formula & space group & theory & remark & enthalpy of formation [eV per atom] \\
\hline
Pt$_{3}$FeB$_{2}$ & No. 42 & AM05 & doubtful: it includes the strain energy of another functional's geometry & 0.0 \\
Zn$_{2}$Cd$_{2}$Mg$_{2}$Se$_{3}$S$_{3}$ & No. 1 & r2SCAN+D3(BJ) & doubtful: it includes the strain energy of another functional's geometry & -1.1 \\